{"formula": "Sc2GeTe4", "sg": "C2/m, monoclinic", "case": "Va(Ge)⁰, Ge-rich chemical potentials", "xc": "r2SCAN+rVV10", "formation energy [eV]": 0.11}
{"formula": "Bi5CuS8", "sg": "C2", "case": "neutral S vacancy, S-rich", "xc": "r2SCAN+rVV10", "formation energy [eV]": 1.72}
{"formula": "LuTiTaO6", "sg": "Pna21, orthorhombic", "case": "Va(O)⁰, O-rich chemical potentials", "xc": "DFT (r2SCAN)", "formation energy [eV]": 6.30}
{"formula": "CaV4O10", "sg": "P-1, triclinic", "case": "Va(V)⁰, V-rich chemical potentials", "xc": "r2SCAN+U", "formation energy [eV]": 6.45}